Calculated properties

* orthorhombic PdPtSn2 (space group Pmn21, orthorhombic): DFT-PBEsol density of electronic states g(E) within roughly 0.4 eV on either side of the Fermi level 0.270 states/eV per atom, ω_max(Γ) of the simulation cell 193.4 cm⁻¹, PdSn–PtSn mixing energy (Pnma endmembers as reference) -11.59 meV/atom